GaSc4YN6 (Cm) (+1% biaxial strain in the (100) plane, other dimensions held) was studied in r²SCAN, where its electron band mass equals 0.31 m₀.
Zn2CdMgS4 (P3m1) (-0.75% uniaxial strain along [11-20]) was studied in PBE+D3(BJ), where its V/N equals 22 Å^3/atom.
Within r²SCAN, Sr5Fe2IrO10 (I4/mmm) is found to have a magnetization M of 0.1 μ_B/atom.
Within MACE-MPA-0 (machine-learned potential), CuPt-ordered Ga0.5Al0.5As (-4.5% uniaxial strain along [0001], other dimensions held) is found to have a lowest zone-center optical phonon frequency (negative if imaginary) of 68.25 cm^-1.